Computed values

A C atom (in a molecule with no bond to the surface; bonded to 3 H and Si; one of 6 alike) of intact adsorbed SiMe3(NHSiMe3) on hydroxylated α-Al2O3(0001) termination with 15.3 μ-OH/nm² (adsorbed at an areal density of 0.73/nm²) was studied in r2SCAN ΔSCF on r2SCAN+rVV10 geometries (remark: not checked against measurements), where its core-level C 1s binding-energy shift (relative to C bonded to 3 H and Si in gaseous SiMe3(NHSiMe3)) equals -1.13 eV, its initial-state part of the C 1s shift (relative to C bonded to 3 H and Si in gaseous SiMe3(NHSiMe3)) equals -0.32 eV and its final-state (screening) part of the C 1s shift (relative to C bonded to 3 H and Si in gaseous SiMe3(NHSiMe3)) equals -0.81 eV. A C atom (in C4HF6; bonded to 2 F and C, and to O of the surface) of reacted hexafluorobutadiene (turned into C4HF6 (with H from the slab, on Hf and O)) on OH-terminated m-HfO2(001) (7.6 bridging OH nm⁻²) (adsorbed at an areal density of 0.95/nm²) was studied in PBEsol ΔSCF on r2SCAN+rVV10 geometries (remark: not checked against measurements; other products may be lower), where its core-level C 1s binding-energy shift (relative to C bonded to 2 F and C in gaseous C4F6) equals 0.45 eV. Within RPBE ΔSCF on r2SCAN+rVV10 geometries, a C atom (bonded to 2 H, O and C) of intact adsorbed EtOH on bare (111)-oriented palladium surface (adsorbed at an areal density of 0.95/nm²) (remark: not checked against measurements) is found to have a core-level C 1s binding-energy shift (relative to C bonded to 2 H, O and C in gaseous EtOH, after adding the adsorbate-free surface's work function) of -1.31 eV. A C atom (bonded to 3 H and N; one of 2 alike) of intact adsorbed HNMe2 on OH-terminated m-ZrO2(-111) (4.5 bridging OH nm⁻²) (adsorbed at an areal density of 0.75/nm²) was studied in HSE06 ΔSCF on r2SCAN+rVV10 geometries (remark: not checked against measurements), where its core-level C 1s binding-energy shift (relative to C bonded to 3 H and N in gaseous HNMe2) equals -0.74 eV. A C atom (bonded to H, 2 C and Ru; one of 5 alike) of intact adsorbed RuCp2 on clean NiSi(010) surface (indexed in Pnma with b as the shortest axis) (adsorbed at an areal density of 0.89/nm²) was studied in RPBE ΔSCF on r2SCAN+rVV10 geometries (remark: not checked against measurements; the thin slab distorts; the surface is metastable, as it has a lower form; partly dissociated, with a bond stretched by over 18%), where its core-level C 1s binding-energy shift (relative to C bonded to H, 2 C and Ru in gaseous RuCp2, after adding the adsorbate-free surface's work function) equals -0.60 eV. Within RPBE ΔSCF on r2SCAN+rVV10 geometries, a C atom (bonded to 3 H and N; one of 4 alike) of intact adsorbed W(NtBu)2(NMe2)2 on bare cubic TaN(100), distorted (coverage 0.65 per nm²) (remark: not checked against measurements; the thin slab distorts; the surface is metastable, as it has a lower form; the slab is probably too thin, so it may be 0.4 eV off; at best metastable, as a reacted form is lower; a bond of the surface opens) is found to have a core-level C 1s binding-energy shift (relative to C bonded to 3 H and N in gaseous W(NtBu)2(NMe2)2, after adding the adsorbate-free surface's work function) of -1.63 eV. Within PBEsol ΔSCF on r2SCAN geometries, the H–Ga complex (H_i–Ga_Si) in 4H-SiC [P6_3mc] (4H polytype, charge 0, on the Si site with 4 C at 1.89 to 1.90 Å, atom: C with 1 H at 1.10 Å and 3 Si at 1.87 to 1.89 Å, 1.1 Å from the defect) (remark: such values missed their lab check; it made C-H's shift too negative) is found to have a core-level C 1s binding-energy shift (relative to the same site in the perfect crystal) of 0.49 eV and a core-level C 1s binding-energy shift (relative to the mean over C's sites in the perfect crystal) of 0.51 eV. A C atom (in C2H5Zn; bonded to 2 H, C and Zn) of reacted ZnEt2 (split into C2H6OZn (with OH from the slab, on O) and C2H5 (on Ge)) on Ge(100)-(2×1), with one OH and one H on each dimer, and every OH on the same side of the row (coverage 0.78 per nm²) was studied in HSE06 ΔSCF on r2SCAN+rVV10 geometries (remark: not checked against measurements; other products may be lower), where its core-level C 1s binding-energy shift (relative to C bonded to 2 H, C and Zn in gaseous ZnEt2) equals -1.11 eV. A C atom (in C2H5OZn; bonded to 3 H and C) of the adsorbed product of the step O-ZnEt* + N2O → O-Zn(OEt)* + N2 (earlier: ZnEt2 binds at O-H and loses Et as C2H6) on hydroxylated wurtzite ZnO(0001) (5.6 bridging OH/nm²) (adsorbed at an areal density of 0.92/nm²) was studied in HSE06 ΔSCF on r2SCAN+rVV10 geometries (remark: not checked against measurements; the slab has an unscreened polarization field; the product may have lower forms), where its core-level C 1s binding-energy shift (relative to C bonded to 3 H and C in gaseous ZnEt2) equals -2.36 eV. Within r2SCAN ΔSCF on r2SCAN+rVV10 geometries, a C atom (in a molecule with no bond to the surface; bonded to 3 H and C; one of 3 alike) of intact adsorbed tBuCOOH on β-Si3N4(0001) (6.0 NH2/nm², 6.0 NH/nm²) (adsorbed at an areal density of 0.67/nm²) (remark: not checked against measurements) is found to have a core-level C 1s binding-energy shift (relative to C bonded to 3 H and C in gaseous tBuCOOH, a mean over 3 such atoms) of -1.75 eV, an initial-state part of the C 1s shift (relative to C bonded to 3 H and C in gaseous tBuCOOH, a mean over 3 such atoms) of -0.79 eV and a final-state (screening) part of the C 1s shift (relative to C bonded to 3 H and C in gaseous tBuCOOH, a mean over 3 such atoms) of -0.96 eV. A C atom (in C2H6N; bonded to 3 H and N; one of 2 alike) of the adsorbed product of the step ZrCp(NMe2)3 → Zr(C5H5)(NMe2)2* + NMe2* on TiN(100) (clean surface) (adsorbed at an areal density of 0.86/nm²) was studied in r2SCAN ΔSCF on r2SCAN+rVV10 geometries (remark: not checked against measurements; the program warned about the relaxation's electronic state; the product may have lower forms; the hole is probably overscreened in this small cell), where its core-level C 1s binding-energy shift (relative to C bonded to 3 H and N in gaseous ZrCp(NMe2)3, after adding the adsorbate-free surface's work function) equals -1.89 eV and its final-state (screening) part of the C 1s shift (relative to C bonded to 3 H and N in gaseous ZrCp(NMe2)3, after adding the adsorbate-free surface's work function) equals -1.81 eV. A C atom (in CH4Si; bonded to 3 H and Si) of the adsorbed product of the step O-H* + O-SiH2Me* → (O)2SiHMe* + H2 (earlier: SiH3Me binds at O-H and loses H as H2) on amorphous SiO2 with 4.1 OH groups/nm² (adsorbed at an areal density of 0.69/nm²) was studied in r2SCAN ΔSCF on r2SCAN+rVV10 geometries (remark: not checked against measurements; one small patch, and a learned potential made the glass; the surface is metastable, as it has a lower form; the product may have lower forms), where its core-level C 1s binding-energy shift (relative to C bonded to 3 H and Si in gaseous SiH3Me) equals -0.10 eV, its initial-state part of the C 1s shift (relative to C bonded to 3 H and Si in gaseous SiH3Me) equals 0.51 eV and its final-state (screening) part of the C 1s shift (relative to C bonded to 3 H and Si in gaseous SiH3Me) equals -0.61 eV. Within HSE06 ΔSCF on r2SCAN+rVV10 geometries, a C atom (bonded to 3 H and N; one of 2 alike) of intact adsorbed SiMe3(NMe2) on (2×2) adatom and rest-atom reconstruction of bare Si(111) (adsorbed at an areal density of 0.65/nm²) (remark: not checked against measurements; the real surface's full reconstruction is left out) is found to have a core-level C 1s binding-energy shift (relative to C bonded to 3 H and N in gaseous SiMe3(NMe2)) of 0.41 eV. A C atom (in C3H9Si; bonded to 3 H and Si, and to Ti of the surface) of reacted SiMe3(OMe) (split into C3H9Si (on Si and Ti) and CH3O (on Ti)) on bare, unpassivated (001) surface of the C54 polymorph of TiSi2 (adsorbed at an areal density of 0.64/nm²) was studied in PBEsol ΔSCF on r2SCAN+rVV10 geometries (remark: not checked against measurements; the thin slab distorts; the surface is metastable, as it has a lower form; other products may be lower), where its core-level C 1s binding-energy shift (relative to C bonded to 3 H and Si in gaseous SiMe3(OMe), after adding the adsorbate-free surface's work function) equals -1.52 eV. Within RPBE ΔSCF on r2SCAN+rVV10 geometries, a C atom (in C14H17Ru; bonded to H and 2 C, and to Ru of the surface) of reacted Ru(EtCp)2 (split into C14H17Ru (on Al and Ru) and H (on Ru)) on RuAl(110) (clean surface) (adsorbed at an areal density of 1.00/nm²) (remark: not checked against measurements; other products may be lower) is found to have a core-level C 1s binding-energy shift (relative to C bonded to H, 2 C and Ru in gaseous Ru(EtCp)2, the higher in binding energy of 2 such, after adding the adsorbate-free surface's work function) of -1.37 eV. A C atom (bonded to 3 H and C; one of 2 alike) of intact adsorbed acetone on clean anatase TiO2(101) (adsorbed at an areal density of 0.86/nm²) was studied in r2SCAN ΔSCF on r2SCAN+rVV10 geometries (remark: not checked against measurements), where its core-level C 1s binding-energy shift (relative to C bonded to 3 H and C in gaseous acetone) equals -0.02 eV, its initial-state part of the C 1s shift (relative to C bonded to 3 H and C in gaseous acetone) equals 1.15 eV and its final-state (screening) part of the C 1s shift (relative to C bonded to 3 H and C in gaseous acetone) equals -1.17 eV. A C atom (bonded to H and 2 C) of intact adsorbed acetylacetone (enol) on In0.5Ga0.5As(110) (clean surface) (adsorbed at an areal density of 0.69/nm²) was studied in HSE06 ΔSCF on r2SCAN+rVV10 geometries (remark: not checked against measurements; the alloy is an ordered stand-in; less sure, as electrons probably drifted into a level that the hole pulls down), where its core-level C 1s binding-energy shift (relative to C bonded to H and 2 C in gaseous Hacac) equals -0.14 eV. The Ga–C complex (Ga_As–C_As) in GaAs (charge +1, atom: C with 4 Ga at 2.00 to 2.05 Å, part of the defect) was studied in r2SCAN ΔSCF (remark: such values missed their lab check; the ground state's spin is unsure; one k-point can split like atoms by about 0.3 eV), where its core-level C 1s binding-energy shift (relative to C on As's site at charge -1) equals 0.33 eV, its initial-state part of the C 1s shift (relative to C on As's site at charge -1) equals 0.36 eV and its final-state (screening) part of the C 1s shift (relative to C on As's site at charge -1) equals -0.03 eV. Within all-electron r2SCAN ΔSCF on r2SCAN+rVV10 geometries, a C atom (bonded to 3 H and C) of gaseous acetonitrile (MeCN) (in the isolated-molecule limit) is found to have a core-level C 1s binding-energy shift (relative to C bonded to 4 H in gaseous CH4) of 1.95 eV. A C atom (bonded to 2 N, and to Co of the surface) of intact adsorbed 1,3-dimethylimidazol-2-ylidene on bare (0001)-oriented cobalt surface (adsorbed at an areal density of 1.19/nm²) was studied in RPBE ΔSCF on r2SCAN+rVV10 geometries (remark: not checked against measurements), where its core-level C 1s binding-energy shift (relative to C bonded to 2 N in gaseous IMe, after adding the adsorbate-free surface's work function) equals 0.39 eV. Be on C's site next to O on C's site in C [Fd-3m] (charge -2, atom: C with 3 C at 1.50 to 1.51 Å and 1 Be at 1.65 Å, 1.6 Å from the defect) was studied in PBEsol ΔSCF on r2SCAN geometries (remark: such values missed their lab check; one k-point can split like atoms by about 0.3 eV), where its core-level C 1s binding-energy shift (relative to the perfect crystal) equals -3.90 eV. Within HSE06 ΔSCF on r2SCAN+rVV10 geometries, a C atom (in C6H18N3Ti; bonded to 3 H and N; one of 6 alike) of the adsorbed product of the step O-H* + Ti(NMe2)4 → O-Ti(NMe2)3* + HNMe2 on hydroxylated β-Ga2O3(010) (5.8 terminal OH/nm², 5.8 bridging OH/nm²) (adsorbed at an areal density of 0.73/nm²) (remark: not checked against measurements; the product may have lower forms) is found to have a core-level C 1s binding-energy shift (relative to C bonded to 3 H and N in gaseous Ti(NMe2)4, a mean over 8 such atoms) of -0.29 eV. Within PBEsol ΔSCF on r2SCAN+rVV10 geometries, a C atom (in C4FeO4; bonded to O and Fe, and to Cu of the surface; one of 2 alike) of reacted Fe(CO)5 (split into C4FeO4 (on Cu) and CO (on Cu)) on bare (111)-oriented copper surface (adsorbed at an areal density of 1.14/nm²) (remark: not checked against measurements; other products may be lower) is found to have a core-level C 1s binding-energy shift (relative to C bonded to O and Fe in gaseous Fe(CO)5, a mean over 5 such atoms, after adding the adsorbate-free surface's work function) of -3.13 eV. The H–C complex (H_i–C_As) in AlAs (charge 0, atom: C with 1 H at 1.13 Å and 3 Al at 2.02 Å, part of the defect) was studied in r2SCAN ΔSCF (remark: such values missed their lab check; one k-point can split like atoms by about 0.3 eV), where its core-level C 1s binding-energy shift (relative to C on As's site at charge -1) equals 0.70 eV, its initial-state part of the C 1s shift (relative to C on As's site at charge -1) equals 0.47 eV and its final-state (screening) part of the C 1s shift (relative to C on As's site at charge -1) equals 0.23 eV. Within RPBE ΔSCF on r2SCAN+rVV10 geometries, a C atom (in C2H6Ga; bonded to 3 H and Ga, and to W of the surface) of the adsorbed product of the step GaMe3 → GaMe2* + Me* on bare (110)-oriented tungsten surface (adsorbed at an areal density of 0.88/nm²) (remark: not checked against measurements; the product may have lower forms) is found to have a core-level C 1s binding-energy shift (relative to C bonded to 3 H and Ga in gaseous GaMe3, after adding the adsorbate-free surface's work function) of -1.41 eV. Within r2SCAN ΔSCF on r2SCAN+rVV10 geometries, a C atom (bonded to 3 H and C; one of 6 alike) of intact adsorbed W(NtBu)2(NMe2)2 on bare Ir(111) (coverage 0.63 per nm²) (remark: not checked against measurements; a charge-transfer final state, so the main line may lie higher) is found to have a core-level C 1s binding-energy shift (relative to C bonded to 3 H and C in gaseous W(NtBu)2(NMe2)2, after adding the adsorbate-free surface's work function) of 0.54 eV and a final-state (screening) part of the C 1s shift (relative to C bonded to 3 H and C in gaseous W(NtBu)2(NMe2)2, after adding the adsorbate-free surface's work function) of -1.21 eV. Within PBEsol ΔSCF on r2SCAN+rVV10 geometries, a C atom (bonded to H, 2 C and Hf, and to Mo of the surface) of intact adsorbed Hf(MeCp)2Me(OMe) on bare (110)-oriented molybdenum surface (adsorbed at an areal density of 0.65/nm²) (remark: not checked against measurements; partly dissociated, with a bond stretched by over 18%; at best metastable, as a reacted form is lower) is found to have a core-level C 1s binding-energy shift (relative to C bonded to H, 2 C and Hf in gaseous Hf(MeCp)2Me(OMe), a mean over 4 such atoms, after adding the adsorbate-free surface's work function) of -0.30 eV. Within HSE06 ΔSCF on r2SCAN+rVV10 geometries, a C atom (in CH4InO; bonded to 3 H and In) of the adsorbed product of the step O-InMe2* + H2O → O-InMe(OH)* + CH4 (earlier: InMe3 binds at O-H and loses Me as CH4) on hydroxylated bixbyite In2O3(111), with 3.4 bridging OH per nm² (coverage 0.56 per nm²) (remark: not checked against measurements; the product may have lower forms) is found to have a core-level C 1s binding-energy shift (relative to C bonded to 3 H and In in gaseous InMe3) of -0.61 eV. A C atom (bonded to 3 H and N; one of 2 alike) of intact adsorbed HNMe2 on clean Si0.5Ge0.5(100)-p(2×2) with buckled dimers (adsorbed at an areal density of 0.82/nm²) was studied in PBEsol ΔSCF on r2SCAN+rVV10 geometries (remark: not checked against measurements; one random arrangement of the alloy), where its core-level C 1s binding-energy shift (relative to C bonded to 3 H and N in gaseous HNMe2) equals -0.22 eV. A C atom (bonded to 3 C and Hf) of intact adsorbed Hf(MeCp)2Me(OMe) on bare Ru(0001) (coverage 0.63 per nm²) was studied in r2SCAN ΔSCF on r2SCAN+rVV10 geometries (remark: not checked against measurements; partly dissociated, with a bond stretched by over 18%; at best metastable, as a reacted form is lower), where its core-level C 1s binding-energy shift (relative to C bonded to 3 C and Hf in gaseous Hf(MeCp)2Me(OMe), after adding the adsorbate-free surface's work function) equals -0.11 eV, its initial-state part of the C 1s shift (relative to C bonded to 3 C and Hf in gaseous Hf(MeCp)2Me(OMe), after adding the adsorbate-free surface's work function) equals 1.97 eV and its final-state (screening) part of the C 1s shift (relative to C bonded to 3 C and Hf in gaseous Hf(MeCp)2Me(OMe), after adding the adsorbate-free surface's work function) equals -2.08 eV. A C atom (in C4H10Ga; bonded to 3 H and C; one of 2 alike) of reacted GaEt3 (split into C4H10Ga (on O) and C2H5CuO (with CuO from the slab, with no bond to the surface)) on Cu2O(111) (clean surface) (adsorbed at an areal density of 0.81/nm²) was studied in HSE06 ΔSCF on r2SCAN+rVV10 geometries (remark: not checked against measurements; another termination may be more stable; the surface is metastable, as it has a lower form; includes a rearrangement of the slab; other products may be lower), where its core-level C 1s binding-energy shift (relative to C bonded to 3 H and C in gaseous GaEt3) equals -0.73 eV. Within RPBE ΔSCF on r2SCAN+rVV10 geometries, a C atom (bonded to H and 2 C; one of 4 alike) of intact adsorbed HfCp(NMe2)3 on uncovered (111) face of CoSi2 with a terminal silicon–cobalt–silicon trilayer (adsorbed at an areal density of 0.91/nm²) (remark: not checked against measurements; partly dissociated, with a bond stretched by over 18%; the hole is probably overscreened in this small cell; a charge-transfer final state, so the main line may lie higher) is found to have a core-level C 1s binding-energy shift (relative to C bonded to H, 2 C and Hf in gaseous HfCp(NMe2)3, after adding the adsorbate-free surface's work function) of -0.77 eV.